First-principles data

Q: What does r2SCAN meta-GGA give for Ca2LaCu2GaO7 (Ima2, No. 46)?
A: The bandwidth of spin-wave excitations is 394 meV and the maximum magnon velocity v_max is 130 km s⁻¹.

Task: estimate the r2SCAN meta-GGA result for V5Ru6Zn (Cmmm).
Answer: bandwidth of spin-wave excitations 360 meV, spin-wave stiffness 833 meV Å² and exchange stiffness 4.6 pJ/m

Q: What does r2SCAN meta-GGA give for Ti3Fe4Zn (P4/mmm, No. 123)?
A: The bandwidth of spin-wave excitations is 817 meV.

Task: estimate the r2SCAN meta-GGA result for Ti4Fe5Zn (P4/mmm, No. 123).
Answer: bandwidth of spin-wave excitations 802 meV, spin-wave stiffness 1740 meV Å² and exchange stiffness 27 pJ/m